First-principles data

We ran r²SCAN on Zn3BN3 [#159] and found that its computed band gap is 0.65 eV. When SnMgTl2Te4 [#10] is calculated with r²SCAN+rVV10, the atomic volume is 31.1 Å³ per atom. When TaCuSe3 [#11] is calculated with the learned potential PET-MAD, at its own relaxed structure and not DFT's, the volume V after geometry optimisation with a machine-learned force field is 23.43 Å³ per atom, the formation energy ΔEf with structures relaxed and evaluated by a machine-learned interatomic potential is -0.706 eV atom⁻¹ and the formation energy with respect to competing phases, with relaxations and energies from the same ML interatomic potential is 9 meV per atom. When MoTa2N [#129] is calculated with r²SCAN, the formation energy per atom is -0.71 eV atom⁻¹. When a Pd3Ni2(10-11) slab [#164] is calculated with r²SCAN, the work function is 4.87 eV. We ran r²SCAN on Mn4La2GeSiC2 [#38] and found that its atomic volume is 16.5 Å³ per atom. We ran r²SCAN on CrTh2N4 [I4/mmm] and found that its G-modulus is 129 GPa and its E-modulus is 325 GPa. When Ti8Ni2CaNaN12 [#12] is calculated with PBEsol+DMFT at 600 K with a fixed double counting, the minimum of the magnetic-ion character at the VBM and at the CBM (DMFT, 0 if gapless or if the gap is set by a wide band) is 0.00 %. We ran r²SCAN on Na2LiMnAs2 [Ibam] and found that its max. atomic moment is 3.83 Bohr magnetons, its magnetization is 0.38 T, its unsigned degree of spin polarisation at EF is 100 % and its energy of the lowest non-ferromagnetic order relative to the ferromagnetic state is 10 meV per magnetic atom. We ran r²SCAN on In2Ir3NiCo [#1] and found that its atomic volume is 16.5 Å³ per atom. We ran r²SCAN+rVV10 on CdAl3Sb5 [P21] and found that its atomic volume is 31.2 Å³ per atom. We ran r²SCAN+rVV10 on V3Sc2Sb4 [#11] and found that its max. atomic moment is 2.26 Bohr magnetons, its magnetization is 0.00 T and its unsigned degree of spin polarisation at EF is 0.00 %. We ran r²SCAN on MnCu2 [I4/mmm] and found that its incompressibility is 136 GPa. We ran r²SCAN+rVV10 on Ni3GeS5 [P21/m] and found that its net spin moment is 0.00 μB/atom. When Sr2AlIrS5 [P21/c] is calculated with r²SCAN, the formation energy per atom is -1.54 eV atom⁻¹. When NiCa4O5 [#129] is calculated with r²SCAN+U, the crystallographic density Dx is 3.84 g/cm^3 and the ΔE vs. competing phases is 54 meV per atom.